First-principles data

According to DFT (r2SCAN), Rb2BaOsO6 (space group R-3, no. 148) has a net moment of 0.0 μB/atom.